In4TeSe2S (space group P3m1), neutral Te vacancy, 32-atom cell by PBE+D3(BJ) -> avg. 1NN radial relaxation around the defect (+ outward, − inward) -0.350 angstrom, maximum host-atom displacement Δr_max 0.366 angstrom
scandium orthoaluminate (space group R-3) by SevenNet-l3i5 (machine-learned potential) -> formation energy from the elements -3.22 eV per atom
ordered Cd0.5Mg0.25Zn0.25S0.5Se0.5 (space group Fmm2) by DFT-PBE -> volume per atom 25.5 Å³/atom
Zr3Si3N8 (space group Pm) by DFT-PBE -> volume per atom 13.6 Å³/atom